First-principles data

SnFe3 (space group No. 194), under biaxial strain of +0.5% in the (10-10) plane by HSEsol → theoretical band-gap energy 0.00 eV
Cu2Ni4Fe (space group No. 12) by PBEsol → enthalpy of formation 0.01 eV atom⁻¹
Pt12Rh2Ir (space group No. 87), under an applied pressure of 20 GPa by r2SCAN → lattice constant a 6.080 Å, unit cell dimension c 11.50 Å, ρ 21.40 g/cm3, mean nearest-neighbour (NN) spacing 2.705 Å, minimum distance from Pt to its nearest neighbors 2.703 Å, longest Pt bond length in the first coordination shell 2.755 Å
TaMg3O4 (space group No. 65), lattice fixed to that of Mg3VO4 by PBEsol → density of states within about 0.4 eV of the Fermi energy 0.294 states/eV per atom, GH 101.8 GPa, E_Hill 262.9 GPa, ν (Hill average) 0.291, longitudinal sound speed in the polycrystalline material 7.004 km/s, polycrystalline shear wave velocity 3.799 km/s
Al3Co2 (space group No. 139) by r2SCAN → net magnetization 0.23 μB per atom
Ag2Sb2MnSe6 (space group No. 12) by LDA (remark: doubtful: it includes the strain energy of another functional's geometry) → enthalpy of formation -0.13 eV atom⁻¹
ScFeC2 (space group Amm2), +0.8% biaxial strain in the (001) plane by HISS → net magnetization 0.45 μB per atom
C6H16I2N2Pd (space group No. 15), under an applied pressure of 1 GPa by r2SCAN (remark: doubtful) → harmonic average of the effective mass of holes over crystal directions 2.025 mₑ
Sn2FeNb6 (space group No. 189) by PBEsol → density of states within about 0.2 eV of the Fermi energy 0.784 states/eV per atom
CoFe3N4 (space group No. 215) by LAK → density of states within about 0.2 eV of the Fermi energy 0.367 states/eV per atom
COS (space group No. 160), under an applied pressure of 3 GPa by TASK → theoretical minimum direct energy gap 5.556 eV
Ni5Cr (space group No. 123) by mBEEF (remark: doubtful: it includes the strain energy of another functional's geometry) → enthalpy of formation 0.08 eV atom⁻¹
InScY6N8 (space group No. 10), under biaxial strain of -0.5% in the (100) plane by PBEsol → theoretical band-gap energy 0.38 eV
Ni4PdCoPt2Si4 (space group No. 38), under biaxial strain of -1% in the (001) plane by optB86b-vdW → density of states within about 0.4 eV of the Fermi energy 0.340 states/eV per atom
Al2MnTa (space group No. 123) by HSEsol (remark: doubtful: it relaxed to a cell whose proportions differ from the given one's by over 8%) → net magnetization 0.84 μB per atom
Ni6CrY (space group No. 123) by PET-OMat-S (machine-learned potential) → atomic volume 12.6 Å3/atom
Zn3N2 (space group No. 139) by MACE-MPA-0 (machine-learned potential) → atomic volume 12.0 Å3/atom
AgY2Mg (space group No. 38) by rSCAN → density of states within about 0.2 eV of the Fermi energy 1.249 states/eV per atom, average electron speed at the Fermi level 2.473 10⁵ m/s
USc6O12 (space group No. 148) by r2SCAN → theoretical minimum direct energy gap 2.350 eV
CuSnBaSe3 (space group No. 11), under biaxial strain of +1% in the (010) plane by r2SCAN → atomic volume 27.5 Å3/atom
UGe2 (space group Cmmm), +3% biaxial strain in the (100) plane by LDA → net magnetization 0.53 μB per atom; vs experiment: unstrained UGe2 (Cmmm): saturation moment per atom 0.467 μB
GaIn3S4Te2 (space group No. 8) by LDA (remark: doubtful: it includes the strain energy of another functional's geometry) → enthalpy of formation -0.48 eV atom⁻¹
ZnPd2Co (space group No. 99), under biaxial strain of -0.75% in the (001) plane by PBEsol → M_orb for the most magnetic atomic species 0.085 μ_B, E_strain 0.479 meV/atom, average in-plane normal stress (+ tensile, − compressive) -0.907 GPa
MoTiW2S8 (space group No. 156), under biaxial strain of +1.6% in the (0001) plane by LDA → atomic volume 17.6 Å3/atom
LuY3S4Te2 (space group No. 1), ordered variant in Cm by optB88-vdW → theoretical band-gap energy 1.78 eV
GaAl2Zn3Au3Zr3 (space group No. 2) by PBEsol → enthalpy of formation -0.48 eV atom⁻¹
MoV2Ge2 (space group No. 127), under biaxial strain of -1% in the (110) plane by HSE06 → density of states within about 0.2 eV of the Fermi energy 0.525 states/eV per atom, E_strain 3.166 meV/atom, average in-plane normal stress (+ tensile, − compressive) -3.696 GPa
HgMg2S2Te (space group No. 119) by PBEsol (remark: doubtful) → harmonic average of the effective mass of holes over crystal directions 0.702 mₑ
Cu2HgSiS3Se (space group Cm) by HSE06 → atomic volume 20.3 Å3/atom
YSi3 (space group No. 139) by HISS → atomic volume 17.4 Å3/atom
BiIn5Ag2Ni2 (space group No. 156), under an applied pressure of 1 GPa by r2SCAN → lattice constant a 4.530 Å, unit cell dimension c 11.75 Å, ρ 8.874 g/cm3, mean nearest-neighbour (NN) spacing 2.757 Å, minimum distance from In to its nearest neighbors 2.633 Å, longest In bond length in the first coordination shell 3.472 Å
CdAsI (space group P21/m) by LDA → theoretical band-gap energy 0.00 eV